Computed values

Sn3Zr8SiGe4 (Cm)
functional: DFT-PBEsol
formation enthalpy: -0.76 eV/atom

La4GeP2 (Cmcm)
functional: DFT-r2SCAN
formation enthalpy: -1.34 eV/atom

Zn8Ir4Ca (I4/mmm)
functional: DFT-HSE06
formation enthalpy: -0.37 eV/atom

WMoNb2Se8 (Pmm2)
functional: optB88-vdW
formation enthalpy: -0.76 eV/atom

Ir5Sc4Y (P4/mmm)
functional: DFT (LDA)
remark: doubtful: it includes the strain energy of another functional's geometry
formation enthalpy: -0.99 eV/atom

Bi3Sc5SbTe (Cm)
functional: MACE-MPA-0 (machine-learned potential)
formation enthalpy: -0.84 eV/atom

TiInTlKCl6 (R3)
functional: MACE-MPA-0 (machine-learned potential)
formation enthalpy: -1.52 eV/atom

Ti2Ta3NbMo10 (Pmmm)
functional: MACE-MPA-0 (machine-learned potential)
formation enthalpy: -0.13 eV/atom